interstitial H in amorphous In-Zn-O with an In/Zn atomic ratio of 1/2 (mean over 5 sites with 3 Zn around the hydroxyl's O) was studied in HSE06 hybrid DFT (remark: a learned potential made the glass; not checked against measurements), where its lowest one-hop O–O proton transfer barrier, q = +1 equals 0.75 eV.
oxygen vacancy in amorphous Ga–Zn–O (Ga:Zn = 5:1) (average over sites) was studied in HISS (remark: a learned potential made the glass; not checked against measurements; only 4 of 32 sites gave a value; in r2SCAN it would probably ionise first at some sites), where its lowest single-hop barrier (charge 0, the O about it rearrange, while its electrons stay on the same two metals) equals 1.38 eV.
Within HSE06 hybrid DFT, an O vacancy holding one H in amorphous Ga-Zn oxide (Ga:Zn = 1:1) (mean over 7 sites with 2 Ga + 1 Zn around the site) (remark: a learned potential made the glass; not checked against measurements) is found to have a lowest single-jump barrier, M–H → M′–H, charge +1 of 2.50 eV.
oxygen vacancy in amorphous In–Zn–O (In:Zn = 2:1) (average over sites) was studied in HISS (remark: a learned potential made the glass; not checked against measurements), where its lowest one-hop vacancy diffusion barrier, q = +2 equals 0.73 eV.
Within DD-PBE0, interstitial hydrogen in low-density amorphous InGaZnO₄ (5.24 g/cm³) (average over sites) (remark: a learned potential made the glass; not checked against measurements) is found to have a lowest one-hop O–O proton transfer barrier, q = +1 of 0.75 eV.
Within DD-PBE0, H interstitial in 2:3:1 (In:Ga:Zn) amorphous In-Ga-Zn oxide (average over sites) (remark: a learned potential made the glass; not checked against measurements) is found to have a lowest one-hop O–O proton transfer barrier, q = +1 of 0.66 eV.
interstitial H in amorphous In-Ga-Zn oxide (In:Ga:Zn = 2:1:1) (mean over 4 sites with 1 In + 1 Ga around the site) was studied in HSE06 hybrid DFT (remark: a learned potential made the glass; not checked against measurements; in r2SCAN it would probably ionise first at some sites), where its lowest single-jump barrier, M–H → M′–H, charge -1 equals 0.90 eV.
Within HSE06 hybrid DFT, an O vacancy in amorphous In-Ga-Zn oxide (In:Ga:Zn = 4:1:1) (mean over 4 sites with 4 In around the O site) (remark: a learned potential made the glass; not checked against measurements) is found to have a lowest one-hop vacancy diffusion barrier, q = +2 of 0.67 eV.
an interstitial H₂ molecule in amorphous In-Ga-Zn oxide (In:Ga:Zn = 1:1:4) (mean across sites adjacent to voids) was studied in HSE06 (relaxed in HSE06) (remark: a learned potential made the glass; not checked against measurements), where its minimum activation energy for one-step splitting of H₂ into one metal-bonded H and one OH group at charge 0 equals 0.40 eV and its lowest Em (single H₂ hop, q = 0) equals 0.87 eV.
interstitial H in amorphous Ga-Zn-O with an Ga/Zn atomic ratio of 1/5 (average over sites) was studied in HISS (remark: a learned potential made the glass; not checked against measurements; a larger cell would probably lower r2SCAN's barrier at most sites), where its lowest activation energy for one-step transfer of H from metal to oxygen forming OH, charge -1 equals 1.28 eV.
an O vacancy holding two H in amorphous In-Ga-Zn oxide (In:Ga:Zn = 10:1:1) (average over sites) was studied in HSE06 (relaxed in HSE06) (remark: a learned potential made the glass; not checked against measurements; in r2SCAN it would probably ionise first at some sites), where its lowest single-jump barrier, M–H → M′–H, charge 0 equals 0.97 eV.
Within HSE06 hybrid DFT, V_O defect in amorphous In-Ga-Zn oxide, In/Ga/Zn = 3/2/1 (average over sites) (remark: a learned potential made the glass; not checked against measurements) is found to have a lowest one-hop vacancy diffusion barrier, q = +2 of 0.63 eV.